* PtCr2O8 [C2/m]: r2SCAN+D4 shear elastic modulus 22 GPa, Young modulus 54 GPa
* Hg2CdTe2Se [Cmc21, no. 36]: r²SCAN density ρ 7.05 g/cc, formation energy with respect to competing phases 37 meV atom⁻¹, cohesive energy of the solid 1.86 eV per atom
* Tm2S3 [P21/m, no. 11], P_S: r2SCAN, against HSE06's band edges (remark: 4f levels left out) donor CTL below the CB minimum 0.88 eV, ionization energy of the deepest defect level, measured from the nearer band edge 0.88 eV
* C15 HfNi2, (331) slab, nonmagnetic calculation: r²SCAN work function 4.0 eV
* YNi4Si [Cmmm, no. 65]: r²SCAN B_0 169 GPa
* chalcopyrite AgInSe2: r2SCAN+rVV10 B_0 54 GPa [measured: bulk modulus 42 GPa (chalcopyrite)]
* BaLaCuSe3 [Pnma], neutral Se vacancy, Se-rich: r2SCAN+rVV10 E_form 4.2 eV
* Zr2GeTe [P63/mmc, no. 194], nonmagnetic calculation: r²SCAN mean atomic volume 23 Å³ per atom
* MgSiF6 [R-3]: r2SCAN+rVV10 magnetization M 0.0 μB/atom
* Ba3Pt7B2 [R-3m, no. 166]: r²SCAN density ρ 13.44 g/cc, formation energy with respect to competing phases -6 meV atom⁻¹, cohesive energy of the solid 5.60 eV per atom, N(E_F) 0.21 per eV per atom
* SrCu2GeS4 [P3221, no. 154]: r²SCAN high-frequency dielectric constant 6.95, minimum optical phonon frequency at q = 0 49 cm-1, maximum phonon frequency ω_max at Γ (with NAC) 413 cm-1
* CuV2O6 [P-1, no. 2]: HSE theoretical lowest direct bandgap 3.79 eV, density ρ 3.67 g/cc, formation energy with respect to competing phases 2 meV atom⁻¹